Within r²SCAN, an O atom (bonded to 1 In, 1 Ga and 1 Zn; 2.71 Å from the defect) at interstitial H (charge +1; as a hydroxyl; nearest metals Zn at 2.4 Å, Zn at 2.5 Å, Ga at 2.6 Å, In at 2.8 Å and Zn at 2.8 Å) in amorphous InGaZnO4 (cooled at 270 K/ps) (remark: such values missed their lab check; a learned potential made the glass; includes a lasting rearrangement of the glass) is found to have a ¹⁷O quadrupole coupling constant (C_Q) of 4.57 MHz and a η (EFG) of 0.30.

Within harmonic transition-state theory on r²SCAN+rVV10//rev-vdW-DF2, the reaction (Cp)* + O* → cyclo[CCHCHCHCH]* + OH* on Ru(10-15) (remark: the same calculation in rev-vdW-DF2 missed its lab check on barriers) is found to have a log10(k$_{f}$/s⁻¹) at 200 °C, per site at unit coverages of -0.8, a log10(k$_{f}$/s⁻¹) at 300 °C, per site at unit coverages of 1.7, a log10(k$_{f}$/s⁻¹) at 400 °C, per site at unit coverages of 3.4 and a log10 of the backward rate constant in site⁻¹ s⁻¹ at 300 °C and unit coverages of 0.7.

The reaction O-H* + Ru(PhEt)(Et-chd) → O-Ru(PhEt)(Et-chd·H)* (Ru(PhEt)(Et-chd) = (1-ethyl-1,4-cyclohexadiene)(ethylbenzene)ruthenium) at a full inhibitor layer of butylphosphonic acid (bound by BuPO3H2 + OH* → PC4H10O3* + H2O; 0.7 per nm²) on methylated amorphous SiO2 (a model of SiOCH), with 2.8 Si-CH3 and 1.4 OH per nm² (1.45 nm² cell) was studied in r²SCAN+rVV10 (remark: one patch of a glass that a learned potential made; the slab may have a lower form), where its reacting H-C distance at the transition state equals 1.15 Å, its reacting Ru-O distance at the transition state equals 2.80 Å, its reacting O-H distance at the transition state equals 1.73 Å and its reacting Ru-C distance at the transition state equals 2.43 Å.

The removal of one surface atom as HfBr4(g) on ($\bar{1}$11) surface of monoclinic HfO$_{2}$, bare at first, then loaded with 6.9 HBr per nm² (cell area 1.31 nm²) was studied in r²SCAN+rVV10 (remark: not checked against measurements; a rebuilt layer, which a real surface needn't reach; an upper bound), where its removal energy at the easiest site found, with any ligands taken from the surface equals 3.99 eV.